Computed values

formula; case; method; surface energy γ [J m-2]; lab value
MgO(001) slab; 4.2 Å thick layer; DFT (LDA); 1.2; surface energy 1.2 J/m² (rock-salt, (001) face)